Computed values

one-shot HSE06 on r2SCAN+rVV10 orbitals and geometries gives a free-standing α-Al₂O₃(11-20) thin film (corundum, R-3c, 3 cation layers) (orientation given in the axes of a 4.8 × 4.8 × 13.0 Å cell, both faces clean) (remark: this method missed its lab check; it may have no barrier to the lower form; only metastable; the k-mesh can miss a band edge) an ionisation energy (from the bulk band edge, mean of both faces) of 9.74 eV.